Simulation summary

Calculations on the (11-20) facet of In<sub>5</sub>As<sub>2</sub>Sb<sub>3</sub> (R3m) (9.0 Å slab) with HSE yield an ionization potential of 5.06 eV.